Calculated properties

ZnPb2SnTe4 (space group P2/m) by MACE-MPA-0 (machine-learned potential) → bulk modulus 40 GPa
MnNiSn (space group P63/mmc) by r²SCAN → bulk modulus 108 GPa
AgAu2Ge2Ni3 (space group Amm2) by PET-OMat-S (machine-learned potential) → bulk modulus 103 GPa
BrCaHO (space group P63mc) by r²SCAN → bulk modulus 44 GPa
Mg4SSe2Te (space group I-42m) by PET-OMat-S (machine-learned potential) → bulk modulus 46 GPa
ClGe2H4IK2 (space group Pm) by SevenNet-l3i5+D3(BJ) (machine-learned potential) (remark: doubtful: it relaxed to a cell whose proportions differ from the given one's by over 8%) → bulk modulus 14 GPa
CsF6MnV (space group P-31c) by SevenNet-0 (machine-learned potential) → bulk modulus 22 GPa
AlLaPt (space group C2/m), lattice fixed to that of LaNiAl by r²SCAN → bulk modulus 122 GPa
Fe2GeLa (space group P63/mmc) by r²SCAN → bulk modulus 81 GPa
Ga2STi4 (space group C2/m) by PET-OMat-S (machine-learned potential) → bulk modulus 116 GPa
marcasite-type NiSe2 by PBEsol → bulk modulus 110 GPa
BaHSe2Y (space group P4/mmm) by HSE06 → bulk modulus 51 GPa
Co2Fe9Pd (space group P4/mmm) by PBEsol → bulk modulus 204 GPa
BaFSbTe2 (space group P21/c) by rVV10 → bulk modulus 25 GPa
GeNiSn2Sr (space group I4mm) by HSE06 → bulk modulus 70 GPa
GeMn2Ru4Si (space group P4/mmm) by PBEsol → bulk modulus 265 GPa